Relaxed structures from a DFT study of interstitial Mg at the threading mixed (a+c) dislocation in AlN (P63mc)

They can include metastable forms and reference structures, such as a clean host or a free molecule. Learned potentials proposed many of the starting structures, and made any amorphous part.

The defect in the dipole's cell (Al336MgN336, charge -1, net moment 1 μB), relaxed in r2SCAN:
673
Lattice="18.421 -18.8895 1.8583 18.7425 18.8895 -2.6399 0 0 9.9566" pbc="T T T"
N 22.912 11.654 -1.526
Al 27.484 7.232 -1.417
N 19.856 11.696 -1.385
N 16.732 11.751 -1.403
Al 25.942 9.851 -1.267
N 18.557 14.416 -1.156
N 21.608 14.373 -1.236
Al 26.061 4.573 -1.075
Al 24.434 7.205 -1.091
Al 13.506 9.924 -1.131
N 15.429 14.534 -1.131
Al 15.113 7.196 -0.996
Al 22.883 9.869 -0.99
Al 24.477 12.519 -1.002
Al 23.022 4.523 -0.872
Al 18.258 7.214 -0.882
Al 21.366 7.202 -0.915
Al 16.663 9.92 -0.912
Al 19.797 9.893 -0.869
N 20.434 17.104 -0.915
N 17.365 17.171 -0.851
Al 27.882 2.006 -0.824
Al 16.824 4.514 -0.81
Al 19.945 4.52 -0.79
Al 21.429 12.568 -0.786
Al 15.163 12.672 -0.82
Al 21.736 1.824 -0.651
Al 24.81 1.859 -0.738
Al 18.33 12.599 -0.724
Al 34.495 0.981 -0.58
Al 31.388 1.193 -0.647
Al 18.655 1.823 -0.609
Al 17.075 15.344 -0.471
Al 20.138 15.289 -0.51
N 31.878 4.675 -0.292
Al 18.954 18.019 -0.195
Al 9.442 0.457 -0.071
Al 33.405 3.687 -0.071
N 7.093 4.412 -0.014
Al 6.563 0.783 0.07
Al 3.511 0.871 0.095
Al 13.169 -3.683 0.228
Al 30.28 -6.301 0.321
N 28.977 4.644 0.313
N 8.825 7.089 0.288
Al 5.431 3.54 0.398
N 10.382 9.892 0.442
N 10.374 4.267 0.475
N 27.436 7.25 0.462
N 8.732 -4.671 0.643
Al 8.62 3.437 0.603
N 11.963 7.111 0.643
N 25.901 9.88 0.617
Al 11.766 -6.379 0.708
Al 30.547 3.877 0.729
Al 7.187 6.208 0.691
N 7.182 -7.28 0.8
N 26.045 4.561 0.806
N 24.412 7.211 0.796
N 13.533 9.934 0.777
Al 29.014 6.397 0.88
N 15.128 7.186 0.913
N 22.858 9.887 0.902
N 24.427 12.56 0.885
Al 10.256 -9.028 0.976
Al 10.282 -3.874 1.008
N 13.668 4.411 0.953
N 23.023 4.518 1.019
Al 10.358 6.128 1.032
N 18.267 7.209 1.02
N 21.361 7.204 0.98
Al 27.473 9.002 1.039
N 16.676 9.925 0.993
N 19.789 9.904 1.03
N 32.727 -1.547 1.086
N 27.923 1.954 1.064
N 16.842 4.495 1.096
N 19.956 4.51 1.109
N 21.396 12.597 1.11
N 15.184 12.705 1.091
Al 8.752 -6.419 1.211
N 5.849 -4.58 1.188
N 21.748 1.813 1.248
N 24.817 1.852 1.157
Al 11.934 8.976 1.183
N 18.315 12.624 1.179
N 29.542 -0.554 1.295
N 34.52 1.061 1.323
N 31.418 1.36 1.251
N 12.489 1.616 1.318
N 15.585 1.766 1.294
N 18.67 1.806 1.291
Al 25.98 6.343 1.293
Al 13.484 11.807 1.349
N 23.519 -0.88 1.422
N 26.54 -0.761 1.353
Al 27.617 3.741 1.357
Al 13.551 6.261 1.412
Al 24.414 8.981 1.373
N 20.101 15.331 1.385
N 17.069 15.387 1.423
N 7.807 -1.971 1.509
N 17.4 -0.913 1.537
N 20.464 -0.898 1.476
Al 12.146 3.446 1.528
Al 22.923 6.309 1.53
Al 15.083 9.02 1.471
N 25.273 -3.574 1.636
N 28.159 -3.322 1.562
Al 32.496 -3.318 1.597
N 4.755 -1.835 1.635
N 11.31 -1.333 1.626
N 14.329 -0.992 1.619
Al 24.594 3.647 1.6
Al 16.711 6.313 1.594
Al 19.834 6.312 1.627
Al 18.228 9.011 1.602
Al 21.339 8.987 1.565
Al 22.929 11.647 1.564
N 22.322 -14.39 1.72
N 19.206 -14.343 1.746
Al 7.406 -3.752 1.745
N 19.186 -3.61 1.709
N 22.239 -3.61 1.652
Al 34.334 -0.756 1.725
Al 15.307 3.586 1.703
Al 21.53 3.617 1.719
Al 16.709 11.719 1.662
Al 19.852 11.68 1.695
N 18.921 18.065 1.702
N 20.902 -6.322 1.829
N 24.015 -6.329 1.835
Mg 29.887 -4.23 1.799
N 16.143 -3.632 1.84
Al 31.303 -0.549 1.8
N 9.412 0.489 1.791
Al 26.416 1.033 1.792
Al 18.435 3.616 1.754
N 33.382 3.776 1.802
Al 21.602 14.353 1.849
N 16.147 -14.281 1.905
N 20.921 -11.694 1.865
N 24.069 -11.742 1.915
N 19.412 -9 1.938
N 22.526 -9.03 1.898
N 17.819 -6.312 1.935
Al 20.247 0.912 1.929
Al 23.33 0.93 1.868
Al 29.555 1.338 1.865
Al 18.557 14.394 1.918
Al 18.855 -17.974 2.002
N 17.826 -11.653 1.973
N 25.673 -9.037 2.006
N 27.166 -6.254 1.965
Al 4.433 -3.644 2.015
Al 28.133 -1.568 1.993
N 6.57 0.821 1.959
Al 14.111 0.838 1.995
N 3.529 0.899 1.993
Al 17.171 0.902 1.964
Al 15.515 14.462 1.958
N 16.332 -8.985 2.121
N 13.141 -3.759 2.092
Al 22.037 -1.795 2.107
Al 25.106 -1.747 2.058
Al 33.028 1.993 2.07
Al 20.733 -15.296 2.235
N 14.766 -11.613 2.25
N 14.766 -6.345 2.172
Al 18.973 -1.8 2.166
Al 11.171 0.526 2.172
Al 17.365 17.139 2.227
Al 20.419 17.078 2.165
Al 17.662 -15.26 2.324
N 30.382 -6.244 2.284
Al 20.747 -4.511 2.322
Al 23.811 -4.502 2.297
Al 26.884 -4.394 2.314
Al 15.919 -1.823 2.26
Al 9.486 -1.478 2.336
Al 6.363 -1.014 2.298
N 5.454 3.574 2.304
Al 22.466 -12.618 2.42
N 13.263 -8.979 2.445
Al 22.474 -7.22 2.44
Al 17.704 -4.509 2.423
Al 12.886 -1.97 2.388
Al 3.277 -0.921 2.377
Al 19.366 -12.585 2.456
Al 20.967 -9.908 2.491
Al 24.09 -9.93 2.521
Al 19.381 -7.207 2.494
Al 25.621 -7.193 2.513
N 8.637 3.443 2.494
N 30.417 3.729 2.497
Al 16.311 -12.546 2.65
Al 17.888 -9.887 2.61
N 11.714 -6.348 2.586
Al 14.702 -4.556 2.64
N 7.215 6.225 2.6
N 11.726 -11.603 2.665
Al 27.226 -9.95 2.725
Al 16.331 -7.209 2.677
Al 8.197 1.601 2.656
Al 5.122 1.746 2.675
Al 2.045 1.805 2.696
Al 28.807 -7.106 2.787
N 10.153 -3.662 2.778
Al 31.959 4.61 2.818
N 28.955 6.365 2.76
Al 14.835 -9.862 2.877
N 10.206 -9.001 2.856
N 27.426 8.979 2.922
Al 13.295 -12.489 3.043
Al 13.292 -7.216 3.006
Al 7.097 4.38 3.048
N 10.413 6.124 2.953
N 8.696 -6.364 3.089
Al 11.706 -4.561 3.104
N 11.98 8.953 3.099
N 27.521 3.674 3.223
N 25.928 6.313 3.179
Al 11.787 -9.862 3.264
N 13.583 6.24 3.322
Al 8.8 7.092 3.345
N 24.378 8.966 3.261
N 13.623 11.732 3.292
N 12.132 3.45 3.422
Al 29.085 4.616 3.431
N 22.886 6.287 3.424
N 15.128 8.993 3.378
Al 10.267 -7.256 3.453
N 32.518 -3.291 3.497
N 24.533 3.612 3.491
N 16.717 6.292 3.498
N 19.816 6.295 3.527
N 18.239 9.005 3.505
N 21.325 8.981 3.46
Al 10.382 9.922 3.479
N 22.916 11.653 3.452
N 7.305 -3.665 3.609
N 34.333 -0.707 3.618
N 15.288 3.562 3.61
N 21.486 3.588 3.618
Al 10.408 4.299 3.555
Al 27.484 7.232 3.561
N 16.756 11.727 3.57
N 19.866 11.691 3.592
N 31.328 -0.573 3.684
N 26.373 1.001 3.695
N 18.405 3.589 3.657
Al 11.943 7.126 3.705
Al 25.943 9.852 3.711
N 21.624 14.372 3.741
Al 8.854 -4.63 3.762
N 20.204 0.879 3.829
N 23.282 0.896 3.77
N 29.527 1.295 3.759
Al 13.53 9.904 3.825
N 18.602 14.414 3.819
N 15.607 14.484 3.837
N 18.874 -17.941 3.903
Al 7.231 -7.264 3.899
N 4.369 -3.595 3.904
N 28.111 -1.56 3.887
N 14.084 0.801 3.89
N 17.136 0.867 3.862
Al 26.061 4.575 3.904
Al 24.434 7.206 3.888
N 21.996 -1.829 4.008
N 25.073 -1.779 3.965
N 11.151 0.553 4.046
N 33.024 2.034 3.956
Al 13.644 4.455 4.015
Al 15.118 7.191 3.979
Al 22.885 9.869 3.988
Al 24.479 12.519 3.976
N 20.75 -15.269 4.137
N 18.93 -1.835 4.064
Al 23.02 4.526 4.107
Al 18.261 7.209 4.096
Al 21.366 7.201 4.063
Al 16.674 9.909 4.069
Al 19.8 9.89 4.109
N 20.441 17.103 4.066
N 17.375 17.165 4.133
N 17.67 -15.221 4.218
N 20.716 -4.538 4.219
N 23.802 -4.53 4.199
N 26.913 -4.451 4.217
N 15.876 -1.865 4.156
Al 32.775 -1.541 4.187
N 9.431 -1.376 4.235
N 6.308 -0.959 4.199
Al 24.801 1.871 4.243
Al 27.877 2.015 4.153
Al 16.825 4.513 4.167
Al 19.945 4.519 4.188
Al 18.342 12.598 4.247
Al 21.434 12.568 4.191
Al 15.206 12.661 4.15
N 22.477 -12.597 4.322
N 22.462 -7.231 4.343
Al 5.867 -4.603 4.287
N 17.657 -4.541 4.315
Al 30.867 -3.763 4.266
N 12.866 -2.027 4.265
N 3.229 -0.872 4.275
Al 31.387 1.219 4.338
Al 21.733 1.826 4.328
N 19.364 -12.565 4.351
N 20.959 -9.903 4.39
N 24.098 -9.929 4.429
N 19.351 -7.219 4.389
N 25.635 -7.213 4.428
Al 29.541 -0.534 4.383
Al 34.523 1.015 4.411
Al 12.492 1.685 4.389
Al 15.571 1.797 4.37
Al 18.654 1.822 4.369
N 16.294 -12.52 4.536
N 17.864 -9.881 4.501
N 14.637 -4.594 4.522
Al 23.516 -0.868 4.506
Al 26.545 -0.746 4.466
N 8.148 1.664 4.546
Al 17.134 15.335 4.534
Al 20.158 15.287 4.472
Al 17.386 -17.027 4.624
N 27.263 -9.954 4.638
N 16.284 -7.224 4.565
Al 7.755 -2.046 4.609
Al 17.389 -0.891 4.616
Al 20.455 -0.884 4.557
N 2.006 1.848 4.595
N 5.083 1.792 4.573
N 28.887 -7.091 4.741
Al 22.247 -3.596 4.732
Al 25.32 -3.554 4.724
Al 28.335 -3.312 4.687
Al 4.729 -1.866 4.714
Al 11.284 -1.211 4.722
Al 14.319 -0.949 4.696
N 31.872 4.675 4.686
Al 19.245 -14.371 4.828
Al 22.344 -14.415 4.794
N 14.794 -9.867 4.762
Al 19.185 -3.595 4.791
Al 18.958 18.019 4.784
N 13.251 -12.499 4.92
Al 20.938 -11.701 4.944
N 13.232 -7.244 4.888
Al 20.904 -6.308 4.905
Al 24.018 -6.307 4.903
Al 16.148 -3.607 4.927
Al 9.443 0.457 4.907
Al 33.404 3.698 4.908
Al 16.207 -14.316 4.998
Al 24.066 -11.746 4.984
Al 19.427 -8.995 5.02
Al 22.527 -9.021 4.973
Al 17.829 -6.299 5.019
Al 27.184 -6.226 5.04
N 11.617 -4.641 4.97
Al 6.564 0.782 5.048
N 7.092 4.409 4.962
Al 17.863 -11.665 5.06
N 11.739 -9.883 5.145
Al 25.661 -9.021 5.077
Al 3.515 0.872 5.074
Al 16.361 -8.983 5.211
Al 13.17 -3.683 5.206
Al 14.821 -11.633 5.344
N 10.207 -7.286 5.331
Al 14.789 -6.326 5.267
N 28.974 4.641 5.294
N 8.822 7.077 5.259
Al 5.431 3.538 5.375
N 27.436 7.249 5.44
N 10.386 9.854 5.385
Al 13.307 -8.992 5.54
N 10.373 4.262 5.451
N 8.734 -4.671 5.621
Al 8.619 3.434 5.579
N 11.962 7.098 5.622
N 25.901 9.88 5.595
Al 11.767 -6.379 5.686
Al 30.51 -6.243 5.709
Al 30.543 3.879 5.715
Al 7.184 6.202 5.667
N 13.561 9.864 5.743
Al 11.784 -11.631 5.764
N 7.184 -7.28 5.778
N 26.046 4.557 5.786
N 24.413 7.21 5.774
N 31.114 -4.414 5.948
N 13.668 4.405 5.931
Al 29.013 6.396 5.859
N 15.138 7.166 5.892
N 22.859 9.887 5.88
N 24.426 12.561 5.864
Al 10.257 -9.027 5.954
Al 10.284 -3.873 5.987
N 27.925 1.943 6.042
N 23.027 4.514 5.999
Al 10.356 6.12 6.01
N 18.271 7.204 6
N 21.363 7.202 5.958
Al 27.473 9.001 6.017
N 16.681 9.914 5.979
N 19.791 9.902 6.009
N 32.737 -1.564 6.063
N 24.827 1.841 6.141
N 16.845 4.488 6.074
N 19.959 4.508 6.088
N 21.396 12.598 6.088
N 15.196 12.663 6.058
Al 8.754 -6.419 6.189
N 5.855 -4.581 6.166
N 31.42 1.351 6.235
N 21.752 1.81 6.227
Al 11.935 8.957 6.16
N 18.32 12.621 6.152
N 29.558 -0.574 6.262
N 34.523 1.047 6.315
N 12.489 1.614 6.296
N 15.585 1.764 6.273
N 18.673 1.804 6.27
Al 27.617 3.732 6.338
Al 25.981 6.34 6.271
Al 32.603 -3.414 6.423
N 23.531 -0.887 6.403
N 26.576 -0.795 6.355
Al 13.553 6.252 6.389
Al 24.415 8.98 6.351
Al 13.599 11.669 6.381
N 20.084 15.328 6.369
N 17.024 15.366 6.432
N 17.356 -16.98 6.523
N 7.809 -1.972 6.487
N 17.402 -0.914 6.515
N 20.469 -0.9 6.455
Al 12.146 3.443 6.507
Al 22.925 6.307 6.509
Al 15.1 8.986 6.457
Al 21.341 8.986 6.543
Al 22.929 11.647 6.542
N 22.255 -3.613 6.63
N 25.321 -3.587 6.616
N 28.345 -3.421 6.555
N 4.758 -1.835 6.614
N 11.31 -1.335 6.604
N 14.329 -0.993 6.598
Al 24.598 3.64 6.58
Al 16.717 6.304 6.574
Al 19.837 6.31 6.606
Al 18.234 9.007 6.582
Al 16.724 11.717 6.642
N 22.323 -14.39 6.698
N 19.209 -14.339 6.724
Al 7.41 -3.753 6.724
N 19.191 -3.611 6.687
Al 34.332 -0.776 6.728
Al 15.308 3.583 6.681
Al 18.437 3.613 6.733
Al 21.533 3.614 6.698
Al 19.854 11.681 6.672
N 18.902 18.059 6.68
N 20.922 -11.692 6.843
N 20.904 -6.322 6.806
N 24.02 -6.332 6.809
N 16.145 -3.633 6.818
Al 31.314 -0.565 6.785
N 9.413 0.487 6.769
Al 23.335 0.924 6.848
Al 26.431 1.01 6.78
Al 29.552 1.311 6.842
N 33.383 3.774 6.78
Al 21.594 14.353 6.829
N 16.148 -14.277 6.885
N 24.067 -11.744 6.892
N 19.412 -8.999 6.916
N 22.526 -9.03 6.876
N 17.82 -6.311 6.913
N 27.181 -6.3 6.946
N 6.571 0.82 6.937
Al 17.172 0.9 6.942
Al 20.25 0.91 6.908
Al 18.532 14.387 6.904
Al 15.394 14.458 6.904
Al 18.864 -17.969 6.98
N 17.826 -11.652 6.952
N 25.67 -9.045 6.986
Al 4.441 -3.644 6.994
Al 25.123 -1.762 7.041
Al 28.2 -1.65 6.98
Al 14.111 0.837 6.974
N 3.53 0.899 6.971
Al 33.028 1.99 7.047
N 16.332 -8.985 7.099
N 13.141 -3.759 7.071
Al 18.976 -1.801 7.144
Al 22.044 -1.798 7.086
Al 20.406 17.078 7.142
Al 20.735 -15.295 7.214
N 14.765 -11.612 7.228
N 14.766 -6.345 7.151
Al 15.921 -1.824 7.239
Al 11.171 0.525 7.15
Al 17.336 17.13 7.205
Al 17.667 -15.252 7.305
Al 20.756 -4.511 7.299
Al 23.837 -4.504 7.274
Al 26.973 -4.42 7.283
Al 9.487 -1.479 7.314
Al 6.365 -1.015 7.276
N 5.452 3.57 7.282
Al 19.367 -12.583 7.434
Al 22.466 -12.619 7.398
N 13.263 -8.979 7.423
Al 22.475 -7.219 7.418
Al 17.707 -4.509 7.401
Al 12.886 -1.971 7.366
Al 3.28 -0.921 7.356
Al 20.967 -9.907 7.469
Al 24.086 -9.934 7.501
Al 19.382 -7.206 7.472
Al 25.613 -7.201 7.492
N 8.636 3.44 7.471
N 30.418 3.73 7.481
Al 16.311 -12.543 7.629
N 11.724 -11.603 7.644
Al 17.889 -9.886 7.588
N 30.437 -6.418 7.563
N 11.714 -6.347 7.564
Al 14.703 -4.556 7.618
Al 8.198 1.6 7.634
N 7.207 6.212 7.576
Al 27.224 -9.97 7.689
Al 16.331 -7.208 7.656
Al 5.122 1.745 7.654
Al 2.045 1.804 7.675
N 28.953 6.365 7.738
N 10.205 -9 7.835
Al 28.745 -7.203 7.799
N 10.151 -3.662 7.756
Al 31.961 4.609 7.799
Al 14.834 -9.861 7.855
Al 30.647 -4.492 7.901
N 10.409 6.117 7.933
N 27.425 8.979 7.9
Al 13.293 -12.488 8.021
Al 13.292 -7.216 7.984
Al 7.094 4.373 8.026
N 8.696 -6.363 8.067
Al 11.705 -4.561 8.083
N 11.964 8.948 8.083
Al 11.787 -9.862 8.243
N 27.521 3.666 8.204
N 25.928 6.311 8.157
N 24.377 8.966 8.239
N 32.358 -3.424 8.265
N 13.582 6.239 8.3
Al 8.788 7.072 8.325
N 13.594 11.745 8.266
Al 10.266 -7.255 8.431
N 12.133 3.448 8.401
Al 29.082 4.616 8.409
N 22.886 6.286 8.402
N 15.111 9.003 8.367
N 21.322 8.983 8.438
N 24.536 3.604 8.47
Al 10.41 4.295 8.536
N 16.714 6.296 8.479
N 19.814 6.297 8.506
N 18.231 9.012 8.484
Al 10.331 9.857 8.48
N 7.303 -3.664 8.588
N 34.266 -0.768 8.611
N 15.289 3.562 8.588
N 18.405 3.59 8.636
N 21.487 3.587 8.596
Al 8.852 -4.63 8.742
N 31.313 -0.596 8.662
N 23.286 0.892 8.748
N 26.389 0.974 8.678
N 29.52 1.27 8.733
Al 11.942 7.122 8.683
N 17.136 0.867 8.841
N 20.205 0.879 8.808
N 18.877 -17.941 8.881
Al 7.231 -7.264 8.877
N 4.363 -3.595 8.884
N 25.078 -1.792 8.943
N 28.173 -1.673 8.88
N 14.084 0.8 8.868
N 33.015 2.027 8.928
N 18.93 -1.835 9.042
N 21.998 -1.829 8.986
N 11.151 0.553 9.024
Al 13.645 4.455 8.994
N 20.749 -15.27 9.116
N 15.876 -1.865 9.134
Al 32.665 -1.707 9.125
N 17.67 -15.224 9.199
N 20.71 -4.538 9.196
N 23.787 -4.536 9.174
N 26.868 -4.493 9.18
N 12.866 -2.027 9.243
N 9.429 -1.376 9.214
N 6.305 -0.959 9.178
N 19.363 -12.566 9.33
N 22.473 -12.601 9.3
N 22.448 -7.235 9.32
Al 5.863 -4.602 9.267
N 17.655 -4.541 9.293
N 3.221 -0.873 9.255
Al 15.571 1.797 9.349
N 20.954 -9.905 9.368
N 24.086 -9.939 9.407
N 19.346 -7.219 9.367
N 25.588 -7.235 9.404
Al 26.579 -0.792 9.426
Al 29.547 -0.563 9.367
Al 12.492 1.685 9.367
N 16.294 -12.521 9.514
N 17.862 -9.881 9.479
N 16.282 -7.224 9.543
N 14.636 -4.594 9.5
Al 20.456 -0.884 9.534
Al 23.523 -0.872 9.483
N 8.147 1.665 9.524
Al 17.387 -17.031 9.607
N 27.236 -9.998 9.608
N 29.921 -4.521 9.626
Al 7.753 -2.045 9.588
Al 17.389 -0.89 9.594
N 1.999 1.845 9.574
N 5.081 1.792 9.552
N 14.793 -9.867 9.74
N 28.704 -7.267 9.688
Al 22.241 -3.598 9.709
Al 25.312 -3.568 9.693
Al 28.357 -3.467 9.678
Al 4.724 -1.866 9.693
Al 11.283 -1.211 9.701
Al 14.319 -0.949 9.675
Al 19.245 -14.373 9.807
Al 22.343 -14.418 9.773
Al 19.182 -3.595 9.769
N 13.251 -12.5 9.898
Al 20.937 -11.703 9.923
N 13.231 -7.244 9.867
Al 20.897 -6.308 9.884
Al 23.998 -6.311 9.883
N 11.616 -4.642 9.949
Al 16.146 -3.607 9.905
Al 16.206 -14.317 9.976
Al 24.062 -11.752 9.962
Al 17.862 -11.666 10.039
Al 19.424 -8.996 9.998
Al 22.522 -9.023 9.951
Al 25.649 -9.037 10.05
Al 17.826 -6.299 9.997
Al 27.124 -6.256 10.006
N 11.738 -9.883 10.123
Al 16.36 -8.983 10.189
Al 14.788 -6.326 10.246
Al 14.821 -11.633 10.322
N 10.206 -7.286 10.31
Al 13.307 -8.992 10.518
Al 11.784 -11.632 10.742
N 17.34 -16.996 11.501
